First-principles data

DFT (PBE) predicts that NbW in Cmmm (on the lattice of VW) has a lowest optical phonon at the zone centre (negative if imaginary) of 196.6 cm⁻¹.
PBEsol+U+D3(BJ) predicts that Tl3Cu5O4 in C2, #5 has a hole mass (harmonic mean over directions) of 0.788 m_e.
DFT (PBE) predicts that ordered Mg0.5Cd0.5S in P3m1, #156 (+4.5% [11-20] uniaxial strain) has an energy relative to the unstrained cell of 7.260 meV/atom and a uniaxial stress, positive in tension of 2.170 GPa.
DFT (PBEsol) predicts that ordered MgS0.8Te0.2 in I-4m2, #119 has a calculated smallest direct gap of 1.879 eV.